When Al2Cu4La [Pnma] is calculated with DFT-LDA, the ΔEf is -0.3 eV/atom.
We ran DFT (r2SCAN) on WKN2 [I-42d] and found that its ΔEf is -0.5 eV/atom.
We ran r2SCAN+rVV10 on ordered LaI1.5Cl1.5 [P-6] and found that its ΔEf is -2.3 eV/atom.
When Co3Pt7 [C2/m] is calculated with r2SCAN+rVV10, the ΔEf is -0.1 eV/atom.
When Zr2YN3 [I4/mmm] is calculated with r2SCAN+rVV10, the ΔEf is -2.0 eV/atom.
When Hf3ZrO8 [P-1] is calculated with DFT (r2SCAN), the ΔEf is -3.8 eV/atom.
When Ga2Pd3Y [P6_3/mmc] is calculated with DFT (r2SCAN), the ΔEf is -0.9 eV/atom.
When Zn7Ir2Ba3 [I4/mmm] is calculated with r2SCAN+rVV10, the ΔEf is -0.3 eV/atom.